Computed values

- monoclinic YAlSe₃ [#6]: r²SCAN+rVV10 elastic constant (C44) 12.3 GPa, elastic constant (C55) 6.2 GPa, elastic constant (C66) 10.9 GPa, elastic constant (C15) 0.2 GPa, elastic constant (C25) -1.4 GPa, elastic constant (C35) -0.5 GPa
- hexagonal Cr₂Rh₃Ir₃ [#187]: r2SCAN meta-GGA elastic constant (C11) 502 GPa, elastic constant (C12) 165 GPa, elastic constant (C13) 144 GPa, elastic constant (C33) 493 GPa, elastic constant (C44) 100 GPa
- tetragonal Ca₂RhIr₃P₄ [#115]: r2SCAN meta-GGA elastic constant (C11) 230 GPa, elastic constant (C12) 140 GPa, elastic constant (C13) 127 GPa, elastic constant (C33) 277 GPa, elastic constant (C44) 69.1 GPa, elastic constant (C66) 70.9 GPa
- monoclinic ZnGa₂Se₂S₂ [#5]: r2SCAN meta-GGA elastic constant (C11) 103 GPa, elastic constant (C12) 37.5 GPa, elastic constant (C13) 11.2 GPa, elastic constant (C22) 74.5 GPa, elastic constant (C23) 36.5 GPa, elastic constant (C33) 85.6 GPa
- monoclinic Y₆PTe₃Se₂ [#12]: r²SCAN+rVV10 elastic constant (C46) 23.5 GPa
- La2CuAu2 [C2/m]: r2SCAN meta-GGA elastic constant (C44) 17.8 GPa, elastic constant (C55) 23.5 GPa, elastic constant (C66) 13.0 GPa, elastic constant (C15) 12.2 GPa, elastic constant (C25) 10.4 GPa, elastic constant (C35) 4.9 GPa
- tetragonal Ba₂InWO₆ [#139]: r²SCAN+U elastic constant (C11) 271 GPa, elastic constant (C12) 107 GPa, elastic constant (C13) 95.5 GPa, elastic constant (C33) 283 GPa, elastic constant (C44) 67.8 GPa, elastic constant (C66) 88.2 GPa
- YVSe2S2 [P-1]: r²SCAN+rVV10 elastic constant (C24) 0.0 GPa, elastic constant (C25) -1.5 GPa, elastic constant (C26) -6.0 GPa, elastic constant (C34) 1.1 GPa, elastic constant (C35) 1.8 GPa, elastic constant (C36) 0.3 GPa